Computed values

Al2ZrO5 [Pmmn] / r2SCAN, quasi-harmonic to first order / mode-averaged Grüneisen parameter at 300 K calculated with the r²SCAN functional 1.36